We ran r2SCAN on SrIr2CuGa4 (11-20) (space group R-3m) (8.5 Å thick layer) (remark: doubtful) and found that its DOS within ~0.2 eV of E_F is 0.358 states/eV per atom.